Calculated properties

Compound & Space group & Case & experiment & Theory & Remark & Result \\
\hline
Co₃MnTa₄Te₈ & P3m1 & double counting: fixed, bands: r2scan, kelvin: 600 & - & r2SCAN+DMFT at 600 K with a fixed double counting, paramagnetic & - & DMFT-calculated electronic gap of the paramagnet 0.0 eV; long-time μ_loc (DMFT) 2.01 μ_B; DMFT local moment μ_loc (instantaneous) 2.56 μ_B \\
GeSrW₄ & Pmma & - & - & r²SCAN & - & density ρ 12.24 g/cc; energy above the lowest-energy combination of other phases 66 meV atom⁻¹; cohesive energy (E_coh) 6.43 eV/atom; Fermi-level density of states 0.45 per eV per atom \\
InVO4 & I41/a & - & - & HSE06 & - & calculated energy gap 3.15 eV \\
GaNi₂Ta₃ & P-1 & - & - & r²SCAN & - & density ρ 13.83 g/cc; energy above the lowest-energy combination of other phases 3 meV atom⁻¹; cohesive energy (E_coh) 6.33 eV/atom; Fermi-level density of states 0.74 per eV per atom \\
brownmillerite-type Ca₂FeMnO₅ & - & - & - & r2SCAN+U & - & calculated energy gap 1.36 eV \\
AsCs₃F₉GaMn₃ & P2 & - & - & r²SCAN & - & average volume per atom 17.0 Å^3/atom \\
Au₂BaS₄Si & C222₁ & - & - & r²SCAN & - & calculated energy gap 1.41 eV \\
Ag₂GeHfO₅ & Pnma & - & - & r²SCAN & - & calculated energy gap 1.55 eV \\
tetragonal GaMnPt₂ & - & - & - & r²SCAN & - & magnetic moment 1.09 μB/atom \\
Ba4CaGe & P4/mmm & - & - & r²SCAN & - & magnetic moment 0.00 μB/atom \\
C₈Ta₂Tc₇WZr₆ & Pmm2 & - & - & r²SCAN & - & magnetic moment 0.00 μB/atom \\
La2NiSi & Amm2 & - & - & r²SCAN & - & calculated energy gap 0.00 eV \\
(11-23) Cr₂F₉InO₃W₂ surface & R32 & - & - & r²SCAN & may be polar & specific surface energy 0.78 J/m² \\
tetradymite (Bi₂STe₂) & R-3m & - & - & r2SCAN+D4 & - & magnetic moment 0.00 μB/atom \\
TiNb2O6 & P42/mnm & - & - & r2SCAN+U & - & density ρ 5.36 g/cc; energy above the lowest-energy combination of other phases 34 meV atom⁻¹; Fermi-level density of states 0.18 per eV per atom \\
Cu₂MoO₅ & C2/m & - & - & r²SCAN & - & average volume per atom 13.3 Å^3/atom \\
YAg3PdO4 & C2/c & - & - & r²SCAN & - & calculated minimum direct band gap 0.33 eV \\
Ni3RuSb3 & C2/m & - & - & r2SCAN+rVV10 & - & average volume per atom 16.1 Å^3/atom \\
CuF₂MgO & P2/m & - & - & r²SCAN & - & density ρ 4.44 g/cc; cohesive energy (E_coh) 4.56 eV/atom \\
AcNiO₃ & Pm-3m & nonmagnetic calculation & - & r²SCAN & - & average volume per atom 11.7 Å^3/atom \\
As₄GeSn₂ & I-42m & - & - & r2SCAN+rVV10 & - & density ρ 5.49 g/cc; energy above the lowest-energy combination of other phases 43 meV atom⁻¹; cohesive energy (E_coh) 3.36 eV/atom \\
manganese monoarsenide & F-43m & - & MnAs (hexagonal, P63/mmc): density = 6.2 g/cm³ (X-ray diffraction) & r²SCAN & - & density ρ 4.61 g/cc; energy above the lowest-energy combination of other phases 282 meV atom⁻¹; cohesive energy (E_coh) 3.21 eV/atom; Fermi-level density of states 0.35 per eV per atom \\
FeMnSi₅ & Imma & - & - & r²SCAN & - & ΔH_f -0.16 eV/atom \\
Ca₄HfSi₄O₁₄·5H₂O & P1 & - & - & r2SCAN+rVV10 & - & density ρ 3.25 g/cc; energy above the lowest-energy combination of other phases 54 meV atom⁻¹; cohesive energy (E_coh) 5.38 eV/atom \\
Ag3GaI4 & Cmcm & - & - & r2SCAN+rVV10 & - & average volume per atom 32.0 Å^3/atom \\
BiGaS₅Ti & Pnma & - & - & r2SCAN+rVV10 & - & magnetic moment 0.00 μB/atom \\
NiO₄Se₂Ta₂ & C2/m & - & - & r2SCAN+rVV10 & - & magnetic moment 0.00 μB/atom \\
Cs₂NaO₆Os & P1 & - & - & r²SCAN & - & density ρ 5.44 g/cc; energy above the lowest-energy combination of other phases 52 meV atom⁻¹; cohesive energy (E_coh) 4.16 eV/atom \\
S₆Si₂Zr & P2/m & - & - & r2SCAN+rVV10 & - & density ρ 2.39 g/cc; energy above the lowest-energy combination of other phases 24 meV atom⁻¹; cohesive energy (E_coh) 4.86 eV/atom \\
(10-1) NaS₈V₄ surface & Cm & - & - & r²SCAN & - & specific surface energy 0.23 J/m² \\
Co₃CuO₄ & C2/m & - & - & r2SCAN+U & - & calculated minimum direct band gap 1.08 eV \\
CrFe₅Li₆Ni₃O₁₅ & C2/c & - & - & r2SCAN+U & - & magnetic moment 0.00 μB/atom \\